DFT results

According to rev-vdW-DF2, As in place of one Mo atom in the top plane of the Mo(110) surface has a h_As above the clean-surface top atomic plane of 0.21 angstrom, an As off-centering distance of 0.21 angstrom, an As–Mo nearest-neighbour distance of 2.76 angstrom, a Bader net atomic charge Q(As) of -0.70 e and a maximum displacement of the host atoms of 0.05 angstrom. At the rev-vdW-DF2 level, As in place of one Si atom in the top plane of the Si-terminated NbSi2(10-12) surface shows a h_As above the clean-surface top atomic plane of 0.14 angstrom, an As off-centering distance of 0.14 angstrom, an As–Si nearest-neighbour distance of 2.60 angstrom, an As–Nb nearest-neighbour distance of 2.70 angstrom, a Bader net atomic charge Q(As) of -0.65 e and a maximum displacement of the host atoms of 0.05 angstrom. According to rev-vdW-DF2, arsenic incorporated at one Si lattice site 2.5 Å beneath the Si-terminated (112) surface of MoSi₂ (tetragonal) has a h_As above the clean-surface top atomic plane of -2.43 angstrom, an As off-centering distance of 0.05 angstrom, an As–Mo nearest-neighbour distance of 2.59 angstrom, an As–Si nearest-neighbour distance of 2.64 angstrom, a Bader net atomic charge Q(As) of -0.43 e and a maximum displacement of the host atoms of 0.26 angstrom. According to rev-vdW-DF2, a single As dopant replacing a host atom 1.2 Å under the Cu(110) surface (As shifts off the site during geometry optimization) has a h_As above the clean-surface top atomic plane of 1.01 angstrom, an As off-centering distance of 2.17 angstrom, an As–Cu nearest-neighbour distance of 2.38 angstrom, a Bader net atomic charge Q(As) of -0.21 e and a maximum displacement of the host atoms of 0.08 angstrom. At the rev-vdW-DF2 level, As in place of one Si atom 2.5 Å below the Ni/Si-terminated NiSi(111) surface (axes b < a < c) shows a h_As above the clean-surface top atomic plane of -2.43 angstrom, an As off-centering distance of 0.04 angstrom, an As–Ni nearest-neighbour distance of 2.29 angstrom, an As–Si nearest-neighbour distance of 2.73 angstrom, a Bader net atomic charge Q(As) of -0.03 e and a maximum displacement of the host atoms of 0.10 angstrom. According to rev-vdW-DF2, As_Co in FM Co(0001) (site depth 4.0 Å) has a h_As above the clean-surface top atomic plane of -3.96 angstrom, an As off-centering distance of 0.01 angstrom, an As–Co nearest-neighbour distance of 2.49 angstrom, a Bader net atomic charge Q(As) of -0.24 e, a change in the slab's magnetic moment of -2.7 μB and a maximum displacement of the host atoms of 0.07 angstrom. At the rev-vdW-DF2 level, As in place of one Ru atom in the top plane of the Ru(0001) surface shows a h_As above the clean-surface top atomic plane of 0.12 angstrom, an As off-centering distance of 0.12 angstrom, an As–Ru nearest-neighbour distance of 2.70 angstrom, a Bader net atomic charge Q(As) of -0.21 e and a maximum displacement of the host atoms of 0.07 angstrom. At the rev-vdW-DF2 level, the Si-terminated IrSi(011) surface with one Si atom at 1.5 Å depth replaced by As (unit cell with b < a < c) shows a h_As above the clean-surface top atomic plane of -1.51 angstrom, an As off-centering distance of 0.19 angstrom, an As–Ir nearest-neighbour distance of 2.49 angstrom, an As–Si nearest-neighbour distance of 2.67 angstrom, a Bader net atomic charge Q(As) of 0.24 e and a maximum displacement of the host atoms of 0.27 angstrom.